Task: estimate the PET-OMat-S (machine-learned potential) result for Ru₂CoNiAl₄ (space group P4mm, no. 99) (on the lattice of Ru2PtNiAl4).
Answer: bulk modulus B_0 138 GPa

Task: estimate the optB88-vdW result for La₂PdAs₂ (space group P6₃/mmc, no. 194) (+2% biaxial strain in the (0001) plane).
Answer: calculated VBM–CBM gap 0.00 eV

Task: estimate the r²SCAN result for Ag₅Cu₃ (space group P2/m, no. 10) (+0.8% biaxial strain in the (001) plane).
Answer: distance from copper to the furthest atom in its first coordination sphere 3.150 Å and strain perpendicular to the (001) plane -0.966 %

Task: estimate the r²SCAN result for CrTiSiC3 (space group P3m1).
Answer: E_f -0.02 eV/atom